Compound	Case	Functional	Remark	Adsorption energy relative to the isolated gas-phase atom (positive = exothermic) [eV]
a single In adatom on θ-TaN(0001), with a full layer of NH in the places of the next N	unreacted with the surface	r2SCAN+rVV10	this method missed its lab check; the program warned about an electronic state; the slab's magnetism may be an artefact; an idealized termination	2.14